Computed values

| Formula | Space group | System | Theory | Strain normal to the (0001) plane [%] |
|---|---|---|---|---|
| Mo3ReS5Se3 | P3m1 | (0001) in-plane biaxial strain of -0.8% | PBE+D3(BJ) | 0.339 |
| BeZnSeTe | P3m1 | (0001) in-plane biaxial strain of +3% | DFT-PBEsol | -1.386 |
| hexagonal WC | P-6m2 | (0001) in-plane biaxial strain of -1.5% | DFT-PBE | 0.566 |
| WMo2N3 | P-3m1 | (0001) in-plane biaxial strain of +2% | DFT-PBEsol | -1.148 |
| SrAu2 | P6/mmm | -1% biaxial strain in the (0001) plane | DFT-PBE | 1.361 |
| WSSe | P-6m2 | (0001) in-plane biaxial strain of +1.5% | PBE+D3(BJ) | -0.514 |
| TaMo3S4Se4 | P3m1 | (0001) in-plane biaxial strain of +1% | rev-vdW-DF2 | -0.406 |
| TiWN2 | P-6m2 | -1% biaxial strain in the (0001) plane | DFT-PBEsol | 0.647 |
| SbVSe4 | P63/mmc | (0001) in-plane biaxial strain of -3.6% | PBE+D3(BJ) | 4.152 |
| hexagonal La2O2S | - | (0001) in-plane biaxial strain of +0.75% | DFT-PBE | -0.639 |
| YSc2InN4 | R3m | (0001) in-plane biaxial strain of -2.4% | DFT-PBEsol | 1.305 |
| GeSb2S4 | R3m | (0001) in-plane biaxial strain of +0.75% | rev-vdW-DF2 | -0.823 |
| Ru5Rh | P-3m1 | (0001) in-plane biaxial strain of +1.2% | DFT-PBE | -0.685 |
| 8H-ZnS | P63mc | (0001) in-plane biaxial strain of -3% | DFT-PBE | 1.867 |
| MgCdTe2 | R3m | -1% biaxial strain in the (0001) plane | DFT-PBEsol | 0.879 |
| Y3AlO6 | R3 | (0001) in-plane biaxial strain of +0.8% | DFT-PBEsol | -0.843 |
| WMoSe4 | P-6m2 | (0001) in-plane biaxial strain of +1.2% | PBE+D3(BJ) | -0.466 |
| ScCu2InO4 | P-3m1 | (0001) in-plane biaxial strain of +3% | DFT (r2SCAN) | -1.718 |
| GeSiO4 | P63 | (0001) in-plane biaxial strain of -1.5% | DFT-PBE | 0.459 |
| SrMg3 | P63/mmc | +0.75% biaxial strain in the (0001) plane | DFT (r2SCAN) | -0.427 |
| HfTiSe2Te2 | P3m1 | (0001) in-plane biaxial strain of -0.5% | r2SCAN+D3(BJ) | 0.252 |
| CuZn2GaSe4 | R3m | (0001) in-plane biaxial strain of +2% | DFT (r2SCAN) | -1.241 |
| NbTi3C4 | R-3m | -1% biaxial strain in the (0001) plane | DFT (LDA) | 0.631 |
| HfSnS2Se2 | P3m1 | (0001) in-plane biaxial strain of -3% | PBE+D3(BJ) | 1.608 |
| Hf2Ti3C5 | R-3m | (0001) in-plane biaxial strain of -0.5% | DFT-PBE | 0.280 |
| Sn2GeSi7 | R3m | (0001) in-plane biaxial strain of +1.5% | DFT (r2SCAN) | -0.585 |
| ScGe2SbTe5 | P3m1 | -2% biaxial strain in the (0001) plane | rev-vdW-DF2 | 1.626 |
| AgIn | R-3m | (0001) in-plane biaxial strain of +2% | DFT-PBEsol | -1.551 |
| WMo3S3Se5 | P3m1 | (0001) in-plane biaxial strain of +1.5% | PBE+D3(BJ) | -0.561 |
| LaYO3 | P3m1 | (0001) in-plane biaxial strain of +2% | DFT-PBEsol | -2.391 |
| NbWSe3Te | P3m1 | (0001) in-plane biaxial strain of +1% | rev-vdW-DF2 | -0.485 |
| HfWCSi | R3m | (0001) in-plane biaxial strain of -0.8% | DFT (r2SCAN) | 0.927 |